Simulation summary

- Li<sub>2</sub>CdPb (space group Fm-3m, #225): LDA (remark: doubtful) avg. Fermi velocity v<sub>F</sub> 10.61 10⁵ m/s
- SiGe (space group Pmma), -3% biaxial strain in the (010) plane: Tersoff (force field) strain energy per atom 24.38 meV atom⁻¹, half-trace of the in-plane stress tensor (compression negative) -6.379 GPa
- Zr<sub>3</sub>WMo<sub>2</sub>N<sub>6</sub> (space group P3m1, #156), at a pressure of 15 GPa: r2SCAN ΔV/V<sub>0</sub> -4.594 %
- InGa<sub>5</sub>S<sub>6</sub> (space group Cm, #8): r2SCAN+D3(BJ) hole eff. mass (directional harmonic avg.) 0.458 mₑ